formula  space group  functional  result
MgLaNi2Ga2  P-3m1  HSE06 hybrid DFT  density of states within about 0.2 eV of the Fermi level 0.453 states/eV per atom
Rh3CoAs4  Pm, monoclinic  r2SCAN meta-GGA  density 9.224 g/cm³; mean distance to the nearest neighbour 2.392 Å; lattice constant a 5.586 Å; lattice constant b 3.569 Å; lattice constant c 6.027 Å; β of the conventional cell 90.05 °